Simulation summary

A randomly mixed alloy of CuGa(Te₀.₁₀₄Se₀.₈₉₆)₂ [I4̄2d] was studied in r2SCAN+rVV10, where its volume equals 22.1 Å³/atom.